At the r2SCAN level, CoRuScTi (F4̄3m, no. 216) shows a mean Sc Bader volume of 9.6 Å³, a mean Ti Bader volume of 10.2 Å³, a mean Co Bader volume of 16.8 Å³ and a mean Ru Bader volume of 22.6 Å³. According to r2SCAN, FeNbRhZn (F4̄3m, no. 216) has a highest spin moment in any atom-centred sphere of 2.27 μ_B.